{"formula": "Ga1 N1 O1 Zn1", "sg": "Pca2_1, #29", "case": "P_{N} center, 1-in-8 replacement", "xc": "r2SCAN meta-GGA", "substitutional energy [eV]": 1.68}